| Formula | Symmetry | System | Functional | Result |
|---|---|---|---|---|
| TiWTaC | P-6m2 | - | DFT-r2SCAN | DOS within ~0.2 eV of EF 0.754 states/eV per atom |
| indium monotelluride | Fm-3m | 8 GPa | DFT-PBEsol | DOS within ~0.2 eV of EF 0.390 states/eV per atom; average Fermi velocity 11.63 10⁵ m/s; free-carrier plasma energy averaged over all directions 7.676 eV; direction-averaged ρλ 10.70 10⁻¹⁶ Ω m² |